compound	case	theory	bond length B-C (at the defect) [Å]	net spin moment [μB]
AlN	B substituting for Al complexed with C substituting for N, charge state 0, C1 symmetry, close to Cs	r²SCAN	1.647	1